{"formula": "rhombohedral LaLuAl2O6", "sg": "#155", "case": "+1.2% biaxial strain parallel to (0001)", "xc": "GGA-PBEsol", "unit-cell edge length a [Å]": 5.348, "cell parameter along the c axis [Å]": 12.72, "crystal density [g/cc]": 7.330, "mean nearest-neighbour (NN) spacing [Å]": 1.985, "shortest La nearest-neighbour distance [Å]": 2.378, "maximum first-shell bond length around lanthanum [Å]": 2.378}